Calculated properties

Task: estimate the DFT (PBEsol) result for a neutral Hf vacancy (site 1 of 2) in Hf2ZrN2 (space group R3m) (35-atom cell, from the pure elements).
Answer: E_f 3.3 eV